Computed values

Task: estimate the r2SCAN result for S migration by the interstitial mechanism in Ti5Si3 (P63/mcm) (at the highest saddle for diffusion in three dimensions, S next to 2 Si and 5 Ti, host Si displaced off the lattice sites).
Answer: shortest S-Si distance 2.06 Å, shortest S-Ti distance 2.20 Å, distance of S from the nearest ideal Si site (a vacated one) 1.07 Å and length of S's hop 2.06 Å